{"formula": "orthorhombic SrPdCu", "sg": "Pnma", "case": "neutral Pd vacancy, Pd-rich conditions", "xc": "DFT (r2SCAN)", "formation enthalpy [eV]": 1.23}
{"formula": "gamma-MoC", "xc": "r2SCAN+rVV10", "cell volume per atom [Å³/atom]": 10.3}
{"formula": "BaPaO3", "sg": "Pm-3m", "xc": "DFT (r2SCAN)", "theoretical density [g/cm^3]": 7.64, "energy relative to competing phases [meV atom⁻¹]": 57, "cohesive energy [eV atom⁻¹]": 6.84}
{"formula": "monoclinic La24ScTi7O48", "sg": "Cm", "xc": "hybrid DFT (HSE06)", "cell volume per atom [Å³/atom]": 16.1}
{"formula": "cubic Co7PdSi16", "sg": "Fm-3m", "case": "Pd as a dilute alloying solute", "xc": "DFT (r2SCAN)", "dopant heat of solution ΔH_sol [eV]": -0.73, "dopant solution enthalpy ΔH_sol at the solid solubility limit [eV]": 0.30, "volume change per dopant atom [Å^3]": 8.3}
{"formula": "rhombohedral KSbTe2", "sg": "R-3m", "xc": "G0W0 with spin-orbit coupling", "computed bandgap energy [eV]": 1.18}
{"formula": "InGa2N3", "sg": "P63mc", "xc": "DFT (r2SCAN)", "shear modulus [GPa]": 85, "tensile modulus [GPa]": 218}
{"formula": "Sr2ScIrO6", "sg": "C2/m", "case": "(021) surface", "xc": "DFT (r2SCAN)", "surface energy per unit area [J m⁻²]": 1.48}
{"formula": "orthorhombic Cs2Zn3SnP4", "sg": "Ibam", "xc": "r2SCAN+rVV10", "heat of formation [eV atom⁻¹]": -0.44}
{"formula": "monoclinic Ta2BeB(100) slab", "sg": "P2_1/m", "xc": "RPA, on RPBE's structures", "RPA adsorption energy of CO [eV]": -3.87}
{"formula": "Sc15NbGe32", "sg": "Cm", "xc": "DFT (r2SCAN)", "cell volume per atom [Å³/atom]": 18.2}
{"formula": "tetragonal ThCoBC(112) slab", "sg": "P4/nmm", "case": "treated as non-magnetic", "xc": "DFT (r2SCAN)", "surface energy per unit area [J m⁻²]": 1.76}
{"formula": "orthorhombic CuSbS", "sg": "Pnma", "xc": "DFT (r2SCAN)", "theoretical density [g/cm^3]": 5.36, "energy relative to competing phases [meV atom⁻¹]": 39, "cohesive energy [eV atom⁻¹]": 3.33}
{"formula": "LiAg4Sb", "sg": "Cmmm", "case": "(041) surface", "xc": "DFT (r2SCAN)", "surface energy per unit area [J m⁻²]": 0.70}
{"formula": "trigonal Bi4GeTe7", "sg": "P-3m1", "xc": "HSE06+D3", "net magnetization [Bohr magnetons per atom]": 0.00}
{"formula": "hexagonal CoNb4S8(0001) slab", "sg": "P6_3/mmc", "xc": "DFT (r2SCAN)", "ΔE_H* (r2SCAN) [eV]": 0.07, "r2SCAN Ead(OH) [eV]": -0.329, "E_ads(H) − E_ads(OH) (r²SCAN) [eV]": 0.40}
{"formula": "hexagonal ZrSn2(22-43) slab", "sg": "P6_222", "xc": "DFT (r2SCAN)", "surface energy per unit area [J m⁻²]": 1.19}
{"formula": "Sc4GeS3", "sg": "I4/mmm", "case": "element: Sc", "xc": "DFT (r2SCAN)", "principal component of the electric field gradient at the scandium nucleus [10²¹ V/m²]": -3.99, "asymmetry parameter of the electric field gradient at the scandium site": 0.02, "scandium-45 quadrupole coupling constant (QCC) [MHz]": 21.24, "highest nuclear quadrupole resonance frequency of ⁴⁵Sc [MHz]": 4.55}
{"formula": "hexagonal Ba3Rh(CN)3(0001) slab", "sg": "P6_3/m", "xc": "DFT (r2SCAN)", "surface energy per unit area [J m⁻²]": 0.59}
{"formula": "tetragonal MgGeTeO6", "sg": "P4_2nm", "xc": "r2SCAN+rVV10", "net magnetization [Bohr magnetons per atom]": 0.00}
{"formula": "monoclinic Cu2GaS3", "sg": "Cc", "xc": "hybrid DFT (HSE06)", "cell volume per atom [Å³/atom]": 18.6}
{"formula": "cubic Tl2Mn2O7(211) slab", "sg": "Fd-3m", "xc": "DFT (r2SCAN)", "work function Φ [eV]": 5.49}
{"formula": "orthorhombic Sr2Sn", "sg": "Pnma", "xc": "r2SCAN+rVV10", "bulk modulus [GPa]": 28}
{"formula": "C49 TiSi2(010) slab", "sg": "Cmcm", "xc": "the study of adsorption in BEEF-vdW (on RPBE's structures)", "BEEF-vdW error estimate for E_ads(H) [eV]": 0.15, "BEEF-vdW uncertainty in the adsorption energy of OH [eV]": 0.21, "standard deviation of E_ads(H) − E_ads(OH) over the BEEF-vdW ensemble [eV]": 0.10}